Calculated properties

MoB2O6 (P2/c) by r2SCAN+U+rVV10 → cell volume per atom 10.9 Å^3/atom
Rh3Ir3GeAs3 (P-6m2) by r²SCAN → cell volume per atom 16.6 Å^3/atom